Computed values

RaV₂O₅ (Pmmn) was studied in DFT-HSE06, where its theoretical band gap equals 3.4 eV.